DFT results

| Formula | Symmetry | Method | Result |
|---|---|---|---|
| americium dibromide (AmBr2) | P21/c | r2SCAN meta-GGA | Voigt–Reuss–Hill shear modulus 10.72 GPa; Young's modulus E in the Hill approximation 27.30 GPa; largest on-site spin moment 6.653 μ_B; Voigt-Reuss-Hill Poisson ratio ν_VRH 0.273; aggregate compressional wave velocity V_P 2.258 km/s; transverse elastic wave velocity in the polycrystal 1.262 km/s |
| Ti3Co2Al3 | P-62m | PET-OMat-S (machine-learned potential) | Voigt–Reuss–Hill shear modulus 67.31 GPa; Young's modulus E in the Hill approximation 172.0 GPa; elastic stiffness c11 228.2 GPa; elastic stiffness c12 87.28 GPa; elastic stiffness c13 88.86 GPa; elastic stiffness c33 178.9 GPa |